Q: What does ωB97M-V/SMD//B3LYP-D4 give for the aqueous cleavage of the Si-Si bond of SiH2(NH2)-SiH3 (a cluster model of silicon-rich nitride) by HF (3 further explicit waters, etchant at 1 mol/L, associative path) (remark: this method missed its lab check; the change with temperature is unreliable; probably overstates the barrier, as another protonated group would leave first)?
A: The overall free-energy barrier ΔG‡ (80 °C, largest climb from the reactants or any earlier minimum) is 86.2 kJ/mol and the log10 of the Eyring rate constant per bond (s⁻¹) at 80 °C and 1 M etchant is 0.1.

Q: What does ωB97M-V/SMD//B3LYP-D4 give for the aqueous hydrolysis of the silicon model compound Si(SiH₃)F₂-SiH₃ at the Si-Si bond (neat H₂O, associative path, 6 added explicit H₂O) (remark: this method missed its lab check; the change with temperature is unreliable)?
A: The overall free-energy barrier ΔG‡ (80 °C, largest climb from the reactants or any earlier minimum) is 76.2 kJ/mol, the log10(k_Eyring/s⁻¹) per bond at 80 °C in pure water is 1.6, the overall free-energy barrier ΔG‡ (160 °C, largest climb from the reactants or any earlier minimum) is 90.9 kJ/mol and the log10(k_Eyring/s⁻¹) per bond at 160 °C in pure water is 2.0.

Task: estimate the ωB97M-V/SMD//B3LYP-D4 result for the breaking of the In-O bond in a cluster model of In₂O₃, In(OH)₂(H₂O)-OIn(OH)₂(H₂O), on reaction with HF in the aqueous phase (3 extra explicit H2O, [etchant] = 1 M, incoming ligand coordinates to the metal first) (remark: this method missed its lab check; the change with temperature is unreliable; the metal has fewer neighbors than in many solids, so may react far more easily than its film; the metal may hold too few waters; ωB97M-V's barriers on metals are below measured ones; forms with a further bridge, which can be much lower, were left out).
Answer: overall free-energy barrier ΔG‡ (80 °C, largest climb from the reactants or any earlier minimum) 39.6 kJ/mol and log10 of the Eyring rate constant per bond (s⁻¹) at 80 °C and 1 M etchant 7.0

Task: estimate the ωB97M-V/SMD//B3LYP-D4 result for aqueous H₂O₂/HCl oxidation of the edge SiH(OH)-Si bond on an H-terminated Si10 cage representing Si(100) (3 more explicit waters, c(etchant) = 1 mol/L, etchant preassembled, oxidation in multiple steps) (remark: this method missed its lab check; the change with temperature is unreliable).
Answer: overall free-energy barrier ΔG‡ (80 °C, largest climb from the reactants or any earlier minimum) 113.0 kJ/mol and log10 of the per-bond transition state theory rate in s⁻¹ at 80 °C with 1 M preformed etchant complex -3.9

Q: What does ωB97M-V/SMD//B3LYP-D4 give for the aqueous oxidation of the Si-H bond of SiH₂(SiH₃)-H (a cluster model of silicon) by H₂O₂ with NH₃ (3 more explicit waters, c(etchant) = 1 mol/L, etchant preassembled, oxidation in multiple steps) (remark: this method missed its lab check; the change with temperature is unreliable)?
A: The overall free-energy barrier ΔG‡ (80 °C, largest climb from the reactants or any earlier minimum) is 122.3 kJ/mol and the log10 of the per-bond transition state theory rate in s⁻¹ at 80 °C with 1 M preformed etchant complex is -5.2.

Q: What does ωB97M-V/SMD//B3LYP-D4 give for the aqueous cleavage of the Si-N bond of Si(OH)3-NH2 (a cluster model of silicon nitride) by OH⁻ (2 further explicit waters, etchant at 1 mol/L, associative path) (remark: this method missed its lab check; the change with temperature is unreliable; ωB97M-V's Si-N barriers are far below those from measured etch rates)?
A: The overall free-energy barrier ΔG‡ (80 °C, largest climb from the reactants or any earlier minimum) is 49.0 kJ/mol and the log10 of the Eyring rate constant per bond (s⁻¹) at 80 °C and 1 M etchant is 5.6.

Task: estimate the ωB97M-V/SMD//B3LYP-D4 result for the aqueous cleavage of the Si-O bond of Si(OH)3-OAs(OH)2 (a cluster model of arsenic-doped oxide) by HF2⁻ with NH4⁺ (3 further explicit waters, etchant at 1 mol/L, its parts already together, associative path) (remark: this method missed its lab check; the change with temperature is unreliable).
Answer: overall free-energy barrier ΔG‡ (80 °C, largest climb from the reactants or any earlier minimum) 58.0 kJ/mol and log10 of the per-bond transition state theory rate in s⁻¹ at 80 °C with 1 M preformed etchant complex 4.3

Q: What does ωB97M-V/SMD//B3LYP-D4 give for the aqueous etch step in which OH⁻ breaks the Si-O bond of the Hf-silicate cluster SiF₃-OHf(OH)₃ (3 extra explicit H2O, [etchant] = 1 M, associative pathway) (remark: this method missed its lab check; the change with temperature is unreliable; the metal has fewer neighbors than in many solids, so may react far more easily than its film; the metal may hold too few waters; forms with a further bridge, which can be much lower, were left out)?
A: The overall free-energy barrier ΔG‡ (80 °C, largest climb from the reactants or any earlier minimum) is 46.1 kJ/mol and the log10 of the Eyring rate constant per bond (s⁻¹) at 80 °C and 1 M etchant is 6.0.

Q: What does ωB97M-V/SMD//B3LYP-D4 give for the combined attack of HF and H₃O⁺ on a SnF₃-OSn(OH)₃ cluster representing SnO₂ with Sn–O bond rupture in aqueous medium (3 additional explicit water molecules, 1 M preassociated etchant, incoming ligand binds to the metal first) (remark: this method missed its lab check; the change with temperature is unreliable; the metal has fewer neighbors than in many solids, so may react far more easily than its film; the metal may hold too few waters; ωB97M-V's barriers on metals are below measured ones; forms with a further bridge, which can be much lower, were left out)?
A: The overall free-energy barrier ΔG‡ (80 °C, largest climb from the reactants or any earlier minimum) is 59.7 kJ/mol and the log10 of the per-bond transition state theory rate in s⁻¹ at 80 °C with 1 M preformed etchant complex is 4.0.

Q: What does ωB97M-V/SMD//B3LYP-D4 give for the breaking of the Si-N bond by OH⁻(aq) in SiN_x modeled as the cluster Si(OH)₃-NHSiH₃ (4 extra explicit H2O, [etchant] = 1 M, associative pathway) (remark: this method missed its lab check; the change with temperature is unreliable; ωB97M-V's Si-N barriers are far below those from measured etch rates)?
A: The overall free-energy barrier ΔG‡ (80 °C, largest climb from the reactants or any earlier minimum) is 64.1 kJ/mol and the log10 of the Eyring rate constant per bond (s⁻¹) at 80 °C and 1 M etchant is 3.4.

Task: estimate the ωB97M-V/SMD//B3LYP-D4 result for the aqueous reaction Si(NH₂)F₂-NHSiH₃ + F⁻ + NH₄⁺ (Si–N cleavage, silicon nitride cluster model) (3 extra explicit H2O, [preassociated etchant] = 1 M, associative mechanism) (remark: this method missed its lab check; the change with temperature is unreliable; probably overstates the barrier, as another protonated group would leave first; ωB97M-V's Si-N barriers are far below those from measured etch rates).
Answer: overall free-energy barrier ΔG‡ (80 °C, largest climb from the reactants or any earlier minimum) 37.6 kJ/mol and log10 of the per-bond transition state theory rate in s⁻¹ at 80 °C with 1 M preformed etchant complex 7.3

Q: What does ωB97M-V/SMD//B3LYP-D4 give for Si–N bond cleavage in Si(CH₃)₂(NH₂)-NHSiH₃ (a cluster model of SiCN) by H₂F₃⁻ in aqueous solution (3 extra explicit H2O, [etchant] = 1 M, associative pathway) (remark: this method missed its lab check; the change with temperature is unreliable; probably overstates the barrier, as another protonated group would leave first; ωB97M-V's Si-N barriers are far below those from measured etch rates)?
A: The overall free-energy barrier ΔG‡ (80 °C, largest climb from the reactants or any earlier minimum) is 43.9 kJ/mol and the log10 of the Eyring rate constant per bond (s⁻¹) at 80 °C and 1 M etchant is 6.4.

Q: What does ωB97M-V/SMD//B3LYP-D4 give for the attack by water, facilitated by aqueous H₂PO₄⁻, that cleaves the Si–N linkage of a Si(NHSiH₃)₃-NH₂ cluster representing silicon nitride (3 extra explicit H2O, [etchant] = 1 M, associative pathway) (remark: this method missed its lab check; the change with temperature is unreliable; another of the molecules may react from a side branch more easily; ωB97M-V's Si-N barriers are far below those from measured etch rates)?
A: The overall free-energy barrier ΔG‡ (80 °C, largest climb from the reactants or any earlier minimum) is 59.2 kJ/mol and the overall free-energy barrier ΔG‡ (160 °C, largest climb from the reactants or any earlier minimum) is 77.1 kJ/mol.

Task: estimate the ωB97M-V/SMD//B3LYP-D4 result for the aqueous oxidation of the Cd-Se bond of Cd(OH)(H2O)2-SeH (a cluster model of CdSe) by H2O2 (3 further explicit waters, etchant at 1 mol/L, multistep oxidation) (remark: this method missed its lab check; the change with temperature is unreliable; probably too high, as this functional overestimates saddles with a long O-O bond; the metal has fewer neighbors than in many solids, so may react far more easily than its film; the metal may hold too few waters; ωB97M-V's barriers on metals are below measured ones).
Answer: overall free-energy barrier ΔG‡ (80 °C, largest climb from the reactants or any earlier minimum) 121.2 kJ/mol and log10 of the Eyring rate constant per bond (s⁻¹) at 80 °C and 1 M etchant -5.1

Q: What does ωB97M-V/SMD//B3LYP-D4 give for the breaking of the Si–O bond of Si(OH)₂–O by HF accompanied by HCl in aqueous solution, in the Si(OH)₂O(SiH₂O) ring representing strained SiO₂ (3 extra explicit H2O, [preassociated etchant] = 1 M, associative mechanism) (remark: this method missed its lab check; the change with temperature is unreliable)?
A: The overall free-energy barrier ΔG‡ (80 °C, largest climb from the reactants or any earlier minimum) is 37.4 kJ/mol and the log10 of the per-bond transition state theory rate in s⁻¹ at 80 °C with 1 M preformed etchant complex is 7.3.

Q: What does ωB97M-V/SMD//B3LYP-D4 give for the aqueous cleavage of the Si-Si bond of SiH2(SiH3)-SiH3 (a cluster model of silicon) by water (2 further explicit waters, in pure water, direct path with no adduct) (remark: this method missed its lab check; the change with temperature is unreliable)?
A: The overall free-energy barrier ΔG‡ (80 °C, largest climb from the reactants or any earlier minimum) is 160.4 kJ/mol, the log10(k_Eyring/s⁻¹) per bond at 80 °C in pure water is -10.9, the overall free-energy barrier ΔG‡ (160 °C, largest climb from the reactants or any earlier minimum) is 173.7 kJ/mol and the log10(k_Eyring/s⁻¹) per bond at 160 °C in pure water is -8.0.

Task: estimate the ωB97M-V/SMD//B3LYP-D4 result for the oxidation of GeH₃-H at the Ge-H bond by aqueous H₂O₂ in the presence of HCl (3 extra explicit H2O, preassociated etchant at 1 mol/L, concerted oxidation) (remark: this method missed its lab check; the change with temperature is unreliable; B3LYP-D4 and ωB97M-V disagree, so the saddle may be misplaced; probably too high, as this functional overestimates saddles with a long O-O bond; ωB97M-V's barriers for Ge and SiGe are far above those from measured etch rates).
Answer: overall free-energy barrier ΔG‡ (80 °C, largest climb from the reactants or any earlier minimum) 140.0 kJ/mol and log10 of the per-bond transition state theory rate in s⁻¹ at 80 °C with 1 M preformed etchant complex -7.8